{"compound": "Ag5CuO2Te", "space_group": "P4/mmm", "method": "r2SCAN", "remark": "doubtful: it relaxed to a cell whose proportions differ from the given one's by over 8%", "density of states within about 0.2 eV of the Fermi level [states/eV per atom]": 0.088}
{"compound": "SrIrGe3", "space_group": "I4mm", "method": "rev-vdW-DF2", "density of states within about 0.2 eV of the Fermi level [states/eV per atom]": 0.335}
{"compound": "Nb2Mo2CN3", "space_group": "P3m1", "system": "+2.4% uniaxial strain along [0001]", "method": "r2SCAN+rVV10", "density of states within about 0.2 eV of the Fermi level [states/eV per atom]": 0.332}
{"compound": "TiW2Cu", "space_group": "P4mm", "method": "LAK", "density of states within about 0.2 eV of the Fermi level [states/eV per atom]": 0.971, "mean Fermi velocity [10⁵ m/s]": 2.148}
{"compound": "PdPbI6", "space_group": "R-3m", "system": "+0.75% equibiaxial strain in (0001)", "method": "r2SCAN-L", "remark": "doubtful: the average over energy may be far from the value at the Fermi level itself, and can even change the other way", "density of states within about 0.2 eV of the Fermi level [states/eV per atom]": 0.504}
{"compound": "Ir5Cu", "space_group": "P4/mmm", "method": "PBEsol", "density of states within about 0.2 eV of the Fermi level [states/eV per atom]": 0.920, "shear modulus (Hill average) [GPa]": 186.2, "Young's modulus (Hill average) [GPa]": 470.2, "elastic constant C11 [GPa]": 643.6, "elastic constant C12 [GPa]": 170.2, "elastic constant C13 [GPa]": 231.4}
{"compound": "Pd6SbTe2", "space_group": "I4mm", "system": "-1% equibiaxial strain in (001)", "method": "r2SCAN", "density of states within about 0.2 eV of the Fermi level [states/eV per atom]": 0.532, "energy relative to the unstrained cell [meV/atom]": 1.534, "mean in-plane stress, positive in tension [GPa]": -1.004}
{"compound": "TaVPd", "space_group": "P4mm", "system": "at 4.5 gigapascals", "method": "PBEsol", "density of states within about 0.2 eV of the Fermi level [states/eV per atom]": 0.881}
{"compound": "Co2Pt2NiAl5", "space_group": "Amm2", "system": "[010] axis strained by +2.4%, remaining dimensions unchanged", "method": "HSE06", "density of states within about 0.2 eV of the Fermi level [states/eV per atom]": 0.255, "spin polarisation near the Fermi level [%]": -0.32}
{"compound": "Ag3Bi2", "space_group": "C2/m", "system": "cell parameters taken from Ag3In2", "method": "HSE06", "density of states within about 0.2 eV of the Fermi level [states/eV per atom]": 0.354}
{"compound": "BaSr2Ca3", "space_group": "P4/mmm", "method": "r2SCAN+D3(BJ)", "density of states within about 0.2 eV of the Fermi level [states/eV per atom]": 1.400}
{"compound": "NbMo2S4Se2", "space_group": "P3m1", "method": "r2SCAN+D3(BJ)", "density of states within about 0.2 eV of the Fermi level [states/eV per atom]": 0.292}
{"compound": "HfZrCdC", "space_group": "Amm2", "method": "v2-sregTM", "density of states within about 0.2 eV of the Fermi level [states/eV per atom]": 0.376}
{"compound": "PtNb2Se6", "space_group": "C2/m", "system": "at 2 GPa", "method": "LDA", "density of states within about 0.2 eV of the Fermi level [states/eV per atom]": 0.205}
{"compound": "WMnFeAl", "space_group": "F-43m", "method": "OFR2", "density of states within about 0.2 eV of the Fermi level [states/eV per atom]": 0.183, "mean Fermi velocity [10⁵ m/s]": 2.218}
{"compound": "TiNb3Ga4", "space_group": "Pmm2", "method": "HSE06", "density of states within about 0.2 eV of the Fermi level [states/eV per atom]": 0.311}
{"compound": "MnNiSn", "space_group": "F-43m", "method": "WC", "density of states within about 0.2 eV of the Fermi level [states/eV per atom]": 0.551, "mean Fermi velocity [10⁵ m/s]": 4.806, "spin polarisation near the Fermi level [%]": 12.37, "largest spin moment on one atom [μB]": 3.163}
{"compound": "NiS2", "space_group": "P63mc", "system": "-1.2% uniaxial strain along [11-20]", "method": "optB86b-vdW", "density of states within about 0.2 eV of the Fermi level [states/eV per atom]": 0.360}
{"compound": "Co2Au2InSb", "space_group": "P-6m2", "method": "r2SCAN", "density of states within about 0.2 eV of the Fermi level [states/eV per atom]": 0.778, "spin polarisation near the Fermi level [%]": -70.94, "largest spin moment on one atom [μB]": 1.051}
{"compound": "O3-NaTiO2", "space_group": "R-3m", "method": "PBEsol", "density of states within about 0.2 eV of the Fermi level [states/eV per atom]": 0.491, "mean Fermi velocity [10⁵ m/s]": 3.189}
{"compound": "Fe2NiAlC", "space_group": "P4/mmm", "method": "HSE06", "density of states within about 0.2 eV of the Fermi level [states/eV per atom]": 0.306, "spin polarisation near the Fermi level [%]": -52.76, "largest spin moment on one atom [μB]": 2.648}
{"compound": "ordered SnS1.5Te0.5", "space_group": "P3m1", "method": "LDA", "density of states within about 0.2 eV of the Fermi level [states/eV per atom]": 0.296}
{"compound": "TaMoN2", "space_group": "Pmm2", "method": "HSE06", "density of states within about 0.2 eV of the Fermi level [states/eV per atom]": 0.286, "mean Fermi velocity [10⁵ m/s]": 5.903}
{"compound": "CaCoGe", "space_group": "P4/nmm", "system": "at 6 gigapascals", "method": "PBEsol", "density of states within about 0.2 eV of the Fermi level [states/eV per atom]": 0.657}
{"compound": "TiTa2CrN4", "space_group": "R3m", "method": "r2SCAN", "density of states within about 0.2 eV of the Fermi level [states/eV per atom]": 0.393, "spin polarisation near the Fermi level [%]": -2.31, "largest spin moment on one atom [μB]": 2.465}
{"compound": "Ag4Cu3Al", "space_group": "I4/mmm", "system": "[001] axis strained by +3.6%, remaining dimensions unchanged", "method": "LDA", "density of states within about 0.2 eV of the Fermi level [states/eV per atom]": 0.289}
{"compound": "Zr2Co3Ni", "space_group": "R-3m", "system": "(10-10)-plane biaxial strain: +1.5%, cell clamped out of plane", "method": "r2SCAN+SOC", "density of states within about 0.2 eV of the Fermi level [states/eV per atom]": 1.282}
{"compound": "Ni2InSn", "space_group": "Ama2", "system": "at 4 GPa", "method": "LDA", "density of states within about 0.2 eV of the Fermi level [states/eV per atom]": 0.511}
{"compound": "USn", "space_group": "Pm-3m", "method": "optB86b-vdW", "density of states within about 0.2 eV of the Fermi level [states/eV per atom]": 2.538, "mean Fermi velocity [10⁵ m/s]": 1.483, "spin polarisation near the Fermi level [%]": 67.12, "largest spin moment on one atom [μB]": 2.643, "energy relative to the P4/mmm structure [meV/atom]": 100.6}
{"compound": "CoPtNi", "space_group": "P3m1", "system": "+1.5% equibiaxial strain in (11-20)", "method": "r2SCAN", "density of states within about 0.2 eV of the Fermi level [states/eV per atom]": 0.997, "mean Fermi velocity [10⁵ m/s]": 3.735, "spin polarisation near the Fermi level [%]": -69.11, "largest spin moment on one atom [μB]": 2.031}
{"compound": "B2 ruthenium aluminide", "system": "+1.6% equibiaxial strain in (110)", "method": "PBEsol", "density of states within about 0.2 eV of the Fermi level [states/eV per atom]": 0.796, "mean Fermi velocity [10⁵ m/s]": 5.534, "energy relative to the unstrained cell [meV/atom]": 8.699, "mean in-plane stress, positive in tension [GPa]": 6.377}
{"compound": "ordered Hf0.2Ti0.8C", "space_group": "R-3m", "method": "PBEsol", "density of states within about 0.2 eV of the Fermi level [states/eV per atom]": 0.151}